{"formula": "C4H5N3O2", "sg": "P1", "case": "-1.5% uniaxial strain along [100]", "xc": "r2SCAN+rVV10", "computed smallest direct gap [eV]": 2.376}
{"formula": "LaAlHfO5", "sg": "C2/c", "xc": "HSE06", "computed smallest direct gap [eV]": 5.178, "median energy of the optical transitions [eV]": 10.68}